First-principles data

sulfur substituted for silicon at the (114)[1-10] symmetrical tilt grain boundary in C11b-structured WSi2, substituting on the most compressed Si site, one solute atom per 0.82 nm² | DFT-r2SCAN (remark: not checked against measurements) | segregation energy from a substitutional site in bulk WSi2 (negative if bound) -0.48 eV
Sb in place of Si at the coincidence heterointerface of tetragonal WSi2(110) and Si-terminated zinc-blende (3C) SiC(111), substituting on the most compressed Si site, one solute atom per 0.71 nm², matched at 4:9 surface cells, rotated by 0.2°, SiC strained by -1.7% and -2.5% | DFT-r2SCAN (remark: not checked against measurements; an idealized interface, with no sites tried inside the SiC) | segregation energy from a substitutional site in bulk WSi2 (negative if bound) -0.35 eV